Calculated properties

crystal & system & method & remark & initial-state ΔBE(Zn 1s), avg. of the 43 atoms bonded to 4 O vs. avg. of all Zn [eV] & initial-state ΔBE(Zn 1s), avg. of the 5 atoms bonded to 5 O vs. avg. of all Zn [eV] \\
\hline
a-InGaZnO (In:Ga:Zn = 1:1:4) & 48 Zn atoms, melt-quench model no. 6, without defects & r²SCAN & not checked against measurements; a learned potential made the glass & 0.01 & -0.11 \\